Task: estimate the PBEsol result for B at the coincidence interface of Ir(111) with cubic (3C) SiC(111) terminated by Si (1 solute per 0.77 nm², 4:3 surface unit cell match, twist angle 30°, SiC strain 1.9% and 1.9%) (remark: the same calculation in r2SCAN missed its lab check; an idealized interface, with no sites tried inside the SiC; the conductor would break within itself first; includes a transfer of charge that parted faces wouldn't have).
Answer: solute-induced change in the work of separation per solute atom in the Rice-Wang model, solute on the SiC side after fracture (negative = embrittling) -0.38 eV

Q: What does r2SCAN give for F at the Σ3 (112)[1-10] symmetric tilt grain boundary in fcc Ir (one solute atom per 0.72 nm²) (remark: only its sign was checked against measurements)?
A: The Rice-Wang strengthening energy per solute atom (positive = strengthening, negative = embrittling), solute left at its as-cleaved site is -1.77 eV and the change in ideal work of separation per area, solute remaining where cleavage leaves it is -0.39 J/m2.

Q: What does RPBE give for zirconium solute at the Σ9 (114)[1-10] coincidence-site-lattice symmetric tilt boundary in bcc molybdenum (solute coverage of one atom per 0.84 nm²) (remark: only its sign in r2SCAN was checked against measurements)?
A: The free-surface minus interface segregation energy per solute atom (Rice-Wang, negative = embrittling), with the most stable site on either fracture surface is 0.34 eV.

Q: What does PBEsol give for N at the coincidence interface of Ru(0001) with N-terminated wurtzite AlN(000-1) (one solute atom per 0.76 nm², matched at 4:3 surface cells, rotated by 30°, AlN strained by 0.5% and 0.5%) (remark: the same calculation in r2SCAN missed its lab check; an idealized interface, with no sites tried inside the AlN; includes a transfer of charge that parted faces wouldn't have)?
A: The solute-induced change in the work of separation per solute atom in the Rice-Wang model, solute on the AlN side after fracture (negative = embrittling) is -1.95 eV.

Q: What does RPBE give for silicon on Sc sites in the Al<sub>3</sub>Sc(111) / Ta-terminated WC-type TaN(0001) coincidence interface (1 solute per 0.87 nm², 1:4 surface unit cell match, twist angle 0°, TaN strain -1.6% and -1.6%) (remark: the same calculation in r2SCAN missed its lab check; an idealized interface, with no sites tried inside the TaN; the conductor would break within itself first)?
A: The solute-induced change in the work of separation per solute atom in the Rice-Wang model, solute on the Al<sub>3</sub>Sc side after fracture (negative = embrittling) is 0.23 eV.

Q: What does r2SCAN give for C at the coincidence interface of Rh(111) with N-terminated TiN(111) (one solute atom per 1.00 nm², matched at 16:13 surface cells, rotated by 13.9°, TiN strained by -0.4% and -0.4%) (remark: this method missed its lab check; an idealized interface, with no sites tried inside the TiN; the host has moments that may be an artifact)?
A: The Rice-Wang change in cleavage work per impurity atom (negative when embrittling), impurity left on the Rh side of the cleaved interface is -0.66 eV and the ΔW<sub>sep</sub> (solute on the Rh fracture surface) is -0.11 J/m2.

Q: What does PBEsol give for Ru substituting for Al at the Σ3 (111)[1-10] symmetric tilt grain boundary in CsCl-type NiAl (one solute atom per 0.57 nm²) (remark: not checked against measurements)?
A: The free-surface minus interface segregation energy per solute atom (Rice-Wang, negative = embrittling), with the most stable site on either fracture surface is -0.17 eV.

Task: estimate the r2SCAN result for Sn substituting for Ru at the Σ5 (310)[001] symmetric tilt grain boundary in CsCl-type RuAl (one solute atom per 0.84 nm²) (remark: not checked against measurements).
Answer: free-surface minus interface segregation energy per solute atom (Rice-Wang, negative = embrittling), with the most stable site on either fracture surface -2.59 eV, change in ideal work of separation per area, solute in its most stable free-surface site on either side -0.49 J/m2 and segregation energy at the free surface for the solute in its preferred site on either fracture surface, zero at a substitutional site in bulk RuAl (negative = segregates) -3.56 eV

Task: estimate the RPBE result for Cl at the Σ13 (431)[-111] symmetric tilt grain boundary in fcc Cu (one solute atom per 0.98 nm²) (remark: only its sign in r2SCAN was checked against measurements).
Answer: Rice-Wang strengthening energy per solute atom (positive = strengthening, negative = embrittling), solute left at its as-cleaved site -2.71 eV

Q: What does r2SCAN give for ruthenium substituted for silicon at the (112)[1-10] symmetrical tilt grain boundary in C11b-structured MoSi<sub>2</sub> (solute coverage of one atom per 0.82 nm²) (remark: not checked against measurements)?
A: The free-surface minus interface segregation energy per solute atom (Rice-Wang, negative = embrittling), with the most stable site on either fracture surface is 0.04 eV, the change in ideal work of separation per area, solute in its most stable free-surface site on either side is 0.01 J/m2 and the segregation energy at the free surface for the solute in its preferred site on either fracture surface, zero at a substitutional site in bulk MoSi<sub>2</sub> (negative = segregates) is -2.65 eV.

Q: What does RPBE give for interstitial B at the coincidence interface of NiAl(110) with Si-terminated 3C-SiC(111) (one solute atom per 1.16 nm², matched at 10:14 surface cells, rotated by 10.9°, SiC strained by 1.4% and -0.6%) (remark: the same calculation in r2SCAN missed its lab check; an idealized interface, with no sites tried inside the SiC; a lower, rearranged form isn't counted)?
A: The solute-induced change in the work of separation per solute atom in the Rice-Wang model, solute on the NiAl side after fracture (negative = embrittling) is 0.48 eV.

Q: What does RPBE give for interstitial B segregated to the tetragonal MoSi<sub>2</sub>(110)/TiN(111) interface with N termination of the TiN (1 solute per 0.71 nm², 4:9 surface unit cell match, twist angle 0.1°, TiN strain 0.9% and 0.6%) (remark: the same calculation in r2SCAN missed its lab check; an idealized interface, with no sites tried inside the TiN; the fracture surfaces are metastable)?
A: The solute-induced change in the work of separation per solute atom in the Rice-Wang model, solute on the TiN side after fracture (negative = embrittling) is -0.93 eV.